formula & symmetry & system & method & remark & result \\
\hline
Cu$_3$NbSe$_2$S$_2$ & Cmm2, No. 35 & Se-site vacancy & r2SCAN with HSE06 band edges & - & (0/+1) thermodynamic transition level above the valence band edge 1.06 eV; donor ionization energy (0/+1) 1.25 eV; acceptor ionization energy (-1/0) 2.05 eV; (-1/0) thermodynamic transition level below the conduction band edge 0.27 eV \\
AgZn$_2$InTe$_4$ & I$\bar{4}$2m, No. 121 & In-site vacancy & HSE06 & further charges may be stable & (0/+1) thermodynamic transition level above the valence band edge 0.31 eV; donor ionization energy (0/+1) 1.22 eV; acceptor ionization energy (-1/0) 0.61 eV; (-1/0) thermodynamic transition level below the conduction band edge 0.92 eV; (-2/-1) thermodynamic transition level above the valence band edge 0.79 eV; (-2/-1) thermodynamic transition level below the conduction band edge 0.74 eV \\
SrGa$_2$O$_4$ & P2$_1$/c, No. 14 & interstitial O & HSE06 & - & (0/+1) thermodynamic transition level above the valence band edge 1.04 eV; donor ionization energy (0/+1) 3.53 eV; (-2/0) thermodynamic transition level above the valence band edge 2.64 eV; (-2/0) thermodynamic transition level below the conduction band edge 1.93 eV \\
WO(P2O7) & C2/m & Mo on W's site & r2SCAN+rVV10 with HSE06 band edges & Its formation energy is below zero at every Fermi level, so either the crystal takes up this defect in bulk, or a competing phase that would limit it isn't listed & acceptor ionization energy (-1/0) 3.04 eV; (-1/0) thermodynamic transition level below the conduction band edge 0.56 eV \\
Sr$_2$DyNbO$_6$ & P2$_1$/c, No. 14 & Li-for-Sr substitution & HSE06 & 4f levels left out & (-1/+1) thermodynamic transition level above the valence band edge 0.97 eV; (-1/+1) thermodynamic transition level below the conduction band edge 3.90 eV \\
P2Te2O9 & Cc & O vacancy, site 4a at 0.07 0.09 0.17 & HSE06 & further charges may be stable & (0/+2) thermodynamic transition level above the valence band edge 2.92 eV; (0/+2) thermodynamic transition level below the conduction band edge 2.15 eV; (-2/0) thermodynamic transition level above the valence band edge 4.04 eV; (-2/0) thermodynamic transition level below the conduction band edge 1.03 eV \\
YBS$_3$O$_{12}$ & C2/c, No. 15 & Ge-for-B substitution & r2SCAN with HSE06 band edges & - & (-1/+1) thermodynamic transition level above the valence band edge 3.51 eV; (-1/+1) thermodynamic transition level below the conduction band edge 4.06 eV \\
MgAl$_2$SiN$_4$ & I$\bar{4}$2m, No. 121 & antisite Mg on the Al sublattice & r2SCAN with HSE06 band edges & further charges may be stable & acceptor ionization energy (-1/0) 1.14 eV; (-1/0) thermodynamic transition level below the conduction band edge 3.34 eV \\